Calculated properties

amorphous Se0.62As0.24Sb0.14 by a learned potential -> density 4.602 g/cm³, number density 32.99 atoms/nm³, mean coordination 2.471
amorphous Al0.6Hf0.28Sr0.12O1.58 by r2SCAN+rVV10 (remark: a learned potential made the glass) -> density 5.410 g/cm³, Young's modulus 131 GPa, mean coordination of the cations 5.37, mean bond length 2.035 Å, formation energy -3.40 eV/atom
amorphous Zn0.5Si0.28Ga0.22O1.39 by r2SCAN+rVV10 (remark: a learned potential made the glass) -> density 4.396 g/cm³, Young's modulus 91.4 GPa, mean coordination of the cations 4.27, mean bond length 1.872 Å, formation energy -2.16 eV/atom
amorphous Ta0.62Zr0.38O2.31 by r2SCAN+rVV10 (remark: a learned potential made the glass) -> density 6.925 g/cm³, Young's modulus 100 GPa, mean coordination of the cations 5.99, mean bond length 2.037 Å, formation energy -3.24 eV/atom
amorphous aluminum silicon hafnium oxynitride (Al0.42Si0.38Hf0.2O1.415N0.25) by r2SCAN+rVV10 (remark: a learned potential made the glass) -> density 4.361 g/cm³, Young's modulus 126 GPa, mean coordination of the cations 4.57, mean bond length 1.839 Å, formation energy -2.87 eV/atom
amorphous As12Ge5Se56.4S26.6 by a learned potential -> density 3.561 g/cm³, number density 32.63 atoms/nm³, mean coordination 2.222
amorphous Co0.85Zr0.15 by r2SCAN meta-GGA (remark: a learned potential made the glass) -> density 8.448 g/cm³, mean coordination 12.5, mean bond length 2.607 Å, formation energy -0.0131 eV/atom
amorphous Se0.57Si0.31As0.12 by r2SCAN+rVV10 (remark: a learned potential made the glass) -> density 3.451 g/cm³, Young's modulus 17.1 GPa, mean coordination 2.75, mean bond length 2.323 Å, formation energy -0.302 eV/atom
a-(Ta₂O₅)₀.₅₈₇(ZrO₂)₀.₄₁₃ by r2SCAN+rVV10 (remark: a learned potential made the glass) -> density 7.274 g/cm³, Young's modulus 105 GPa, mean coordination of the cations 5.93, mean bond length 2.015 Å, formation energy -3.18 eV/atom
amorphous Ta64Mg36 oxide by r2SCAN+rVV10 (remark: a learned potential made the glass) -> density 6.829 g/cm³, Young's modulus 103 GPa, mean coordination of the cations 5.49, mean bond length 1.992 Å, formation energy -3.04 eV/atom
amorphous Si0.57B0.24Al0.19O1.78 by r2SCAN+rVV10 (remark: a learned potential made the glass) -> density 2.239 g/cm³, Young's modulus 65.4 GPa, mean coordination of the cations 3.79, mean bond length 1.596 Å, formation energy -2.88 eV/atom
amorphous Ge23Te69.3Se7.7 by a learned potential -> density 5.233 g/cm³, number density 28.34 atoms/nm³, mean coordination 2.589
amorphous Hf72Sr13Ti8Al7 oxide by r2SCAN+rVV10 (remark: a learned potential made the glass) -> density 8.017 g/cm³, Young's modulus 131 GPa, mean coordination of the cations 6.24, mean bond length 2.152 Å, formation energy -3.64 eV/atom
amorphous In50Zn35Ga15 oxide by r2SCAN+rVV10 (remark: a learned potential made the glass) -> density 6.315 g/cm³, Young's modulus 102 GPa, mean coordination of the cations 4.98, mean bond length 2.073 Å, formation energy -1.74 eV/atom
amorphous Zn63Hf25Mg12 oxide by r2SCAN+rVV10 (remark: a learned potential made the glass) -> density 6.516 g/cm³, Young's modulus 105 GPa, mean coordination of the cations 4.70, mean bond length 2.022 Å, formation energy -2.38 eV/atom
amorphous Sn0.52Si0.26Zr0.14Ga0.08O1.96 by r2SCAN+rVV10 (remark: a learned potential made the glass) -> density 5.241 g/cm³, Young's modulus 103 GPa, mean coordination of the cations 5.35, mean bond length 1.984 Å, formation energy -2.31 eV/atom
amorphous S0.5Se0.43Ge0.07 by r2SCAN+rVV10 (remark: a learned potential made the glass) -> density 3.109 g/cm³, Young's modulus 10.2 GPa, mean coordination 2.14, mean bond length 2.228 Å, formation energy 0.0319 eV/atom
amorphous Y0.54Hf0.46O1.73 by r2SCAN+rVV10 (remark: a learned potential made the glass) -> density 7.080 g/cm³, Young's modulus 129 GPa, mean coordination of the cations 6.36, mean bond length 2.207 Å, formation energy -3.81 eV/atom
amorphous Sn0.65Al0.19Si0.16O1.9 by r2SCAN+rVV10 (remark: a learned potential made the glass) -> density 5.338 g/cm³, Young's modulus 114 GPa, mean coordination of the cations 5.32, mean bond length 1.971 Å, formation energy -2.14 eV/atom
amorphous Zr0.62Ta0.38O2.19 by r2SCAN+rVV10 (remark: a learned potential made the glass) -> density 6.576 g/cm³, Young's modulus 120 GPa, mean coordination of the cations 6.34, mean bond length 2.080 Å, formation energy -3.39 eV/atom
amorphous Fe41B34Co25 by r2SCAN meta-GGA (remark: a learned potential made the glass) -> density 7.386 g/cm³, mean coordination 11.8, mean bond length 2.360 Å, formation energy -0.0440 eV/atom
amorphous Ti73Ge18Si9 oxide by r2SCAN+rVV10 (remark: a learned potential made the glass) -> density 3.809 g/cm³, Young's modulus 98.8 GPa, mean coordination of the cations 5.13, mean bond length 1.886 Å, formation energy -2.96 eV/atom
amorphous Ta80La9Al6Hf5 oxide by r2SCAN+rVV10 (remark: a learned potential made the glass) -> density 7.442 g/cm³, Young's modulus 90.6 GPa, mean coordination of the cations 5.86, mean bond length 2.033 Å, formation energy -3.14 eV/atom
amorphous Co0.74P0.18Zr0.08 by r2SCAN meta-GGA (remark: a learned potential made the glass) -> density 8.003 g/cm³, mean coordination 12.0, mean bond length 2.541 Å, formation energy -0.198 eV/atom
amorphous Ni0.54Cu0.21Ta0.13Co0.12 by r2SCAN meta-GGA (remark: a learned potential made the glass) -> density 10.63 g/cm³, mean coordination 12.3, mean bond length 2.548 Å, formation energy 0.0213 eV/atom
amorphous In0.6W0.2Ga0.11Al0.09O1.8 by r2SCAN+rVV10 (remark: a learned potential made the glass) -> density 6.560 g/cm³, Young's modulus 94.0 GPa, mean coordination of the cations 5.32, mean bond length 2.039 Å, formation energy -2.06 eV/atom
amorphous Ge34Se45Te21 by r2SCAN+rVV10 (remark: a learned potential made the glass) -> density 4.709 g/cm³, Young's modulus 19.8 GPa, mean coordination 2.68, mean bond length 2.469 Å, formation energy -0.117 eV/atom
amorphous Hf0.93Si0.07Ox by r2SCAN+rVV10 (remark: a learned potential made the glass) -> density 8.914 g/cm³, Young's modulus 129 GPa, mean coordination of the cations 6.17, mean bond length 2.077 Å, formation energy -3.66 eV/atom
amorphous Si0.9Zn0.1O1.9 by r2SCAN+rVV10 (remark: a learned potential made the glass) -> density 2.373 g/cm³, Young's modulus 55.8 GPa, mean coordination of the cations 3.93, mean bond length 1.645 Å, formation energy -2.86 eV/atom
amorphous silicon magnesium oxynitride (Si0.84Mg0.16O0.424N0.944) by r2SCAN+rVV10 (remark: a learned potential made the glass) -> density 2.891 g/cm³, Young's modulus 188 GPa, mean coordination of the cations 4.13, mean bond length 1.791 Å, formation energy -1.60 eV/atom
amorphous Y47Hf37Al16 oxynitride with 35% N by r2SCAN+rVV10 (remark: a learned potential made the glass) -> density 6.716 g/cm³, Young's modulus 131 GPa, mean coordination of the cations 5.62, mean bond length 2.187 Å, formation energy -2.96 eV/atom
amorphous La38Si38Y24 oxide by a learned potential -> density 4.763 g/cm³, number density 68.99 atoms/nm³, mean coordination of the cations 5.912